{"compound": "ionizing collision of an electron with a free BF(NH2) molecule producing B(NH2) + F⁺ + 2e", "method": "ωB97M-V//ωB97X-D3(BJ)", "remark": "not checked against measurements", "thermochemical threshold Eth(0 K) [eV]": 22.88}
{"compound": "electron-attachment-induced cleavage of vapor-phase C4H2 into neutral CHCCC and the atomic hydrogen anion", "system": "parent molecule: butadiyne", "method": "PBE0-D3(BJ)//ωB97X-D3(BJ)", "remark": "not checked against measurements", "thermochemical threshold Eth(0 K) [eV]": 4.89}
{"compound": "gas-phase dissociative ionization e⁻ + Si(iBu)Cl2 → SiCl2 + iBu⁺ (rearranged) + 2 e⁻", "method": "r2SCAN-D4//ωB97X-D3(BJ)", "remark": "not checked against measurements", "thermochemical threshold Eth(0 K) [eV]": 8.50}
{"compound": "electron-induced dipolar dissociation of gaseous MgClBr into Cl⁻ and MgBr⁺", "method": "PBE0-D3(BJ)//ωB97X-D3(BJ)", "remark": "not checked against measurements", "thermochemical threshold Eth(0 K) [eV]": 8.77}
{"compound": "gas-phase dissociative ionization e⁻ + AlMe2(GeH3) → AlMe(GeH3)⁺ + CH3 + 2 e⁻", "method": "r2SCAN-D4//ωB97X-D3(BJ)", "remark": "not checked against measurements", "thermochemical threshold Eth(0 K) [eV]": 9.55}
{"compound": "gas-phase dissociative electron attachment e⁻ + Ni(CO)3(NMe3) → Ni(CO)3⁻ + NMe3", "method": "PBE0-D3(BJ)//ωB97X-D3(BJ)", "remark": "not checked against measurements", "thermochemical threshold Eth(0 K) [eV]": -0.49}
{"compound": "gas-phase dissociative ionization e⁻ + GaMe(NCO) → Ga(NCO)⁺ + CH3 + 2 e⁻", "method": "B2GP-PLYP-D3(BJ)//ωB97X-D3(BJ)", "remark": "not checked against measurements", "thermochemical threshold Eth(0 K) [eV]": 10.67}
{"compound": "the gas-phase dissociative electron attachment e⁻ + BCl2(NMe2) → BCl(NMe2)⁻ + Cl", "method": "ωB97M-V//ωB97X-D3(BJ)", "remark": "not checked against measurements", "thermochemical threshold Eth(0 K) [eV]": 4.60}
{"compound": "electron-attachment-induced cleavage of vapor-phase HNiPr2 into neutral NiPr2 and the atomic hydrogen anion", "system": "parent molecule: diisopropylamine", "method": "CCSD(T)//ωB97X-D3(BJ)", "remark": "not checked against measurements", "thermochemical threshold Eth(0 K) [eV]": 3.26}
{"compound": "electron-attachment-induced cleavage of vapor-phase ReOF3 into neutral ReOF2 and the atomic fluorine anion", "method": "r2SCAN-D4//ωB97X-D3(BJ)", "remark": "not checked against measurements", "thermochemical threshold Eth(0 K) [eV]": 1.06}
{"compound": "dissociative electron capture by gaseous CoOF2 to give CoF2⁻ and atomic oxygen", "method": "r2SCAN-D4//ωB97X-D3(BJ)", "remark": "not checked against measurements", "thermochemical threshold Eth(0 K) [eV]": 0.92}
{"compound": "gas-phase dissociative ionization e⁻ + AlCl2(dmae) → AlCl2⁺ + dmae + 2 e⁻", "system": "dmae: 2-dimethylaminoethoxo", "method": "r2SCAN-D4//ωB97X-D3(BJ)", "remark": "not checked against measurements", "thermochemical threshold Eth(0 K) [eV]": 13.61}
{"compound": "gas-phase dissociative ionization e⁻ + BH2(NMe2) → BH(NMe2)⁺ + H + 2 e⁻", "method": "CCSD(T)//ωB97X-D3(BJ)", "remark": "not checked against measurements", "thermochemical threshold Eth(0 K) [eV]": 10.90}
{"compound": "gas-phase dissociative electron attachment e⁻ + MoCl4(OiPr) → MoCl4⁻ + OiPr", "method": "B2GP-PLYP-D3(BJ)//ωB97X-D3(BJ)", "remark": "not checked against measurements", "thermochemical threshold Eth(0 K) [eV]": 0.06}
{"compound": "gas-phase dissociative electron attachment e⁻ + PO(OMe) → P(OMe)⁻ + O", "method": "PBE0-D3(BJ)//ωB97X-D3(BJ)", "remark": "not checked against measurements", "thermochemical threshold Eth(0 K) [eV]": 6.25}
{"compound": "the gas-phase dissociative ionization e⁻ + TiHCl3 → TiHCl2⁺ + Cl + 2 e⁻", "method": "PBE0-D3(BJ)//ωB97X-D3(BJ)", "remark": "not checked against measurements; a ground state's spin is unsure", "thermochemical threshold Eth(0 K) [eV]": 12.81}
{"compound": "the gas-phase dissociative electron attachment e⁻ + SiHF3 → SiHF2⁻ + F", "method": "CCSD(T)//ωB97X-D3(BJ)", "remark": "not checked against measurements", "thermochemical threshold Eth(0 K) [eV]": 5.36}
{"compound": "gas-phase dissociative electron attachment e⁻ + AlH2(NHtBu) → AlH(NHtBu) + H⁻", "method": "CCSD(T)//ωB97X-D3(BJ)", "remark": "not checked against measurements", "thermochemical threshold Eth(0 K) [eV]": 2.92}
{"compound": "dissociative electron capture by gaseous AsO2Br to give AsOBr⁻ and atomic oxygen", "method": "PBE0-D3(BJ)//ωB97X-D3(BJ)", "remark": "not checked against measurements", "thermochemical threshold Eth(0 K) [eV]": 0.92}
{"compound": "ionizing collision of an electron with a free NbBr2 molecule producing NbBr + Br⁺ + 2e", "method": "ωB97M-V//ωB97X-D3(BJ)", "remark": "not checked against measurements", "thermochemical threshold Eth(0 K) [eV]": 15.94}
{"compound": "gas-phase ion-pair formation e⁻ + Ti(MeCp)I3 → Ti(MeCp)I2⁺ + I⁻ + e⁻", "method": "ωB97M-V//ωB97X-D3(BJ)", "remark": "not checked against measurements", "thermochemical threshold Eth(0 K) [eV]": 6.63}
{"compound": "reaction Mg(SiH3)Cl(g) + e⁻ → MgCl(g) + SiH3⁻(g)", "method": "CCSD(T)//ωB97X-D3(BJ)", "remark": "not checked against measurements", "thermochemical threshold Eth(0 K) [eV]": 1.18}
{"compound": "gas-phase dissociative ionization e⁻ + NiCpF → NiF⁺ + Cp + 2 e⁻", "method": "r2SCAN-D4//ωB97X-D3(BJ)", "remark": "not checked against measurements", "thermochemical threshold Eth(0 K) [eV]": 13.06}
{"compound": "gas-phase dissociative ionization e⁻ + MoCl3(OMe) → MoCl2(OMe)⁺ + Cl + 2 e⁻", "method": "CCSD(T)//ωB97X-D3(BJ)", "remark": "not checked against measurements", "thermochemical threshold Eth(0 K) [eV]": 11.29}